At the HSE06 level, Ca4Bi2O (space group I4/mmm) shows a calculated minimum direct band gap of 1.76 eV and a calculated energy gap including spin-orbit interaction of 0.88 eV.

At the r2SCAN+rVV10 level, a neutral Cd vacancy in CdZn2Te3 (space group Cc) (Cd-rich) shows a defect formation energy of 2.55 eV.

According to PBEsol, Co3In2O8 (space group C2/m) (compare: mixture) has a V$_{0}$ (PBEsol) of 10.36 A^3/atom, an energy of formation ΔE$_{f}$ (GGA-PBEsol) of -1.294 eV per atom and a maximum local magnetic moment (PBEsol) of 0.33 μ_B.

At the r2SCAN level, Ba$_{2}$Ge (space group No. 62) shows a calculated electronic band gap of 0.19 eV.